| Compound | Symmetry | Functional | Colour CIELAB (L*) | Colour CIELAB (a*) | Colour CIELAB (b*) | Colour CIELAB (C*) |
|---|---|---|---|---|---|---|
| TaVW6 | P4/mmm, tetragonal | DFT (r2SCAN) | 79 | 2 | 2 | 3 |
| La2Zn4Ga3Ge | P-4m2, tetragonal | DFT (r2SCAN) | 81 | 0.00 | 1 | 2 |
| Hf5MoRu4 | P4/mmm, tetragonal | DFT (r2SCAN) | 77 | 2 | 4 | 5 |
| HfZr2Pd | P4/mmm, tetragonal | DFT (r2SCAN) | 84 | -2 | 10 | 10 |
| WPt2 | I4/mmm, tetragonal | DFT (r2SCAN) | 84 | 1 | 6 | 6 |
| Ni5RuAl6 | Cmmm | DFT (r2SCAN) | 72 | -2 | 4 | 4 |
| Y2GaSn2 | C2/m, monoclinic | DFT (r2SCAN) | 76 | 0.00 | -1 | 1 |
| Ca2AgGa5 | Cmcm | DFT (r2SCAN) | 82 | 2 | -1 | 2 |